r2SCAN run on MgHfTiAg in P4mm, tetragonal finished: formation energy = -0.1 eV/atom
PET-MAD-S 1.6 (machine-learned potential) run on FrRb2TaTe4 in P-42c, tetragonal, P222 atomic arrangement with 33% mixed pairs finished: formation energy = -1.0 eV/atom
PBEsol run on BaPdS3 in P63/mmc finished: formation energy = -1.0 eV/atom
SCAN run on selenium disulfide in Pa-3, cubic (remark: doubtful: it includes the strain energy of another functional's geometry) finished: formation energy = 0.5 eV/atom